Computed values

According to DFT (r2SCAN), tetragonal Y11Al2Ge8 [I4/mmm] has a heat of formation of -0.92 eV per atom. According to DFT (r2SCAN), the (1 1 -3) face of monoclinic ZrTi8O6 [P2/m] has a surface energy per unit area of 1.57 J m⁻². At the r2SCAN, with HSE06's ε∞ level, trigonal SrIr2O6 [P-31m] shows a static dielectric constant of 13.9. At the DFT (r2SCAN) level, hexagonal BaMg20B32 [P-6m2] (spin polarization neglected) shows a density of 2.38 g/cm3, a cohesive energy of 4.55 eV per atom and a D(EF) of 0.269 per eV per atom. At the DFT (r2SCAN) level, the (111) surface of Sc6Al2N [Fm-3m] (remark: on (111), next to Sc) shows a r²SCAN barrier height ΔE‡ for dissociating adsorbed H2 of 0.02 eV and a DFT-r2SCAN transition-state energy for bond cleavage in H2 of -0.15 eV. At the a search for hops corrected in HSE06 (with a learned potential, which alone relaxed some or all structures) level, GdGaO3 [Pnma] shows a copper interstitial migration energy along the most favorable pathway (HSE06) of 0.68 eV. At the DFT (r2SCAN) level, monoclinic MgWO4·H2O [P21/c] shows a density of 4.63 g/cm3, a signed distance to the hull of all other phases (positive above) of 25 meV/atom and a cohesive energy of 5.27 eV per atom. According to r2SCAN+rVV10, orthorhombic BaTh2N3F [Pnma] has a rigidity modulus of 29 GPa and a Young's modulus of 77 GPa. At the r2SCAN+rVV10 level, Mg4MnO4N [I4/mmm] shows a density of 4.14 g/cm3, a signed distance to the hull of all other phases (positive above) of 51 meV/atom, a cohesive energy of 5.20 eV per atom and a D(EF) of 0.11 per eV per atom. According to DFT (r2SCAN), Ba2Pd3 [Cmce] has a bulk modulus of 57 GPa. According to r2SCAN+rVV10, monoclinic VW6MnZn8Al16 [Pm] has an average volume per atom of 14.4 Å^3/atom. At the DFT (r2SCAN) level, a neutral vacancy on the tellurium sublattice in triclinic Na2Mo3Te4 [P-1] (tellurium-rich environment) shows an E_form of 2.48 eV. According to DFT (r2SCAN), L10 MnPd [P4/mmm] has a magnetic moment of 0.00 Bohr magnetons per atom. At the hybrid DFT (HSE06) level, triclinic Mg2Ga3S6 [P1] shows a computed min. direct gap of 3.80 eV, a computed Eg (with SOC) of 3.72 eV, a density of 2.89 g/cm3 and a signed distance to the hull of all other phases (positive above) of 59 meV/atom. According to DFT (r2SCAN), monoclinic Nb2IrTe4 [C2/m] has a heat of formation of -0.37 eV per atom. According to r2SCAN+rVV10, tetragonal RbInTe2 [I4/mcm] has a rigidity modulus of 13 GPa and a Young's modulus of 33 GPa. At the DFT (r2SCAN) level, the (1 1 0) face of cubic NiCuP6 [Pn-3] shows a molecular H2S adsorption energy (DFT, r2SCAN) of -0.61 eV. At the r2SCAN+rVV10 level, trigonal Cs3K(TeO3)2 [P-3] shows a magnetic moment of 0.00 Bohr magnetons per atom. At the hybrid DFT (HSE06) level, PbTiGeO6 [P21/c] shows a computed energy band gap of 3.07 eV. At the DFT (r2SCAN) level, orthorhombic KMo2O5 [Pnma] shows a magnetic moment of 0.00 Bohr magnetons per atom. According to r2SCAN+rVV10, the (100) surface of SrSeO3 [Pnma] has an E_vac − E_VBM (semilocal DFT) of 5.90 eV and a χ (semilocal DFT) of 1.54 eV. At the hybrid DFT (HSE06) level, tetragonal Mg7Cd8Zn16SnTe32 [P-42m] shows a computed energy band gap of 1.06 eV. According to DFT (r2SCAN), monoclinic Rb2Lu2Ti3O10 [P21/c] has a computed min. direct gap of 2.70 eV. At the DFT (r2SCAN) level, the (100) surface of NaLaNi4In4 [P2/m] shows a molecular CO adsorption energy (DFT, r2SCAN) of -1.14 eV. According to DFT (r2SCAN), rhombohedral Ac6WO12 [R-3] has a bulk modulus of 118 GPa. According to DFT (r2SCAN), hexagonal Ca3SnO [P63/mmc] has a rigidity modulus of 47 GPa and a Young's modulus of 110 GPa. According to DFT (r2SCAN), orthorhombic Mg25Te2S23 [Immm] has a rigidity modulus of 45 GPa and a Young's modulus of 111 GPa. According to DFT (r2SCAN), orthorhombic Pd2AuAs6 [Pca21] has a density of 8.37 g/cm3, a cohesive energy of 3.43 eV per atom and a D(EF) of 0.253 per eV per atom. At the DFT (PBEsol) level, cubic W4Ir4In3Ga [P-43m] shows a density of 14.50 g/cm3, a signed distance to the hull of all other phases (positive above) of 335 meV/atom and a D(EF) of 0.03 per eV per atom. At the G0W0@r2SCAN (with r2SCAN's spin-orbit coupling added) level, orthorhombic ZnGaSbTe [Pmn21] shows a computed minimum direct band gap (G0W0+SOC) of 1.35 eV and a lowest direct bandgap relative to the fundamental bandgap (one-shot GW with spin-orbit interaction) of 0.00 eV. According to r2SCAN+rVV10, rhombohedral Cs2Au [R-3m] (remark: the magnetic order is undecided) has a magnetic moment of 0.12 Bohr magnetons per atom. According to DFT (r2SCAN), orthorhombic Fe4SnSb3 [Amm2] (remark: with most of the surface rearranged) has a weighted surface energy of the Wulff shape of 0.19 J m⁻², a fraction of the Wulff shape covered by the predominant {hkl} family of 56 %, a particle flatness (Wulff model) of 1.1 and a formation energy of a 5-nanometer particle of 0.137 eV per atom.